{"formula": "C18H12ClCu2N4O2", "sg": "Ama2", "xc": "HSE06", "calculated Eg^dir [eV]": 2.81}
{"formula": "Mn2Fe3Nb(PO4)6", "sg": "R3", "xc": "r2SCAN+U", "calculated Eg^dir [eV]": 2.42}
{"formula": "Mn3O4F2", "sg": "P21/c", "xc": "HSE06", "calculated Eg^dir [eV]": 1.79}
{"formula": "C6H2N3O7Tl", "sg": "P21/c", "xc": "HSE06", "calculated Eg^dir [eV]": 2.84, "calculated band-gap energy (incl. SOC) [eV]": 2.77, "calculated min. direct gap (incl. SOC) [eV]": 2.83}
{"formula": "BaH2I", "sg": "Amm2", "xc": "HSE06", "calculated Eg^dir [eV]": 4.10, "calculated band-gap energy (incl. SOC) [eV]": 3.96, "calculated min. direct gap (incl. SOC) [eV]": 3.99}
{"formula": "K3LaTb2Se6", "sg": "C2/m", "xc": "HSE06", "remark": "4f levels left out", "calculated Eg^dir [eV]": 3.21}
{"formula": "Sr3BiMnO6", "sg": "P21/c", "xc": "HSE06", "calculated Eg^dir [eV]": 3.09, "calculated band-gap energy (incl. SOC) [eV]": 2.87}
{"formula": "Sc2O2S", "sg": "Fddd", "xc": "HSE06", "calculated Eg^dir [eV]": 3.73, "calculated band-gap energy (incl. SOC) [eV]": 3.71}